formula  symmetry  system  functional  V/N [Å³ per atom]
LaPd4Al3  C2/m  +2% biaxial strain in the (0001) plane  PET-OMat-S (machine-learned potential)  18.3